r2SCAN predicts that the recoil ejection of SiF(OH) from the surface of reconstructed amorphous SiO2 surface with free OH, with 0.7 HF/nm² added (kick along the outward normal to the group SiF(OH) as a whole, which has 2 Si-O bonds to the surface and whose Si lies 1.39 Å below the highest atom, 1.45 nm² cell at 0 K) (remark: a learned potential made the glass; on a coarse k-mesh that may miss the band edges) has a calculated slab Eg before the momentum kick of 6.43 eV.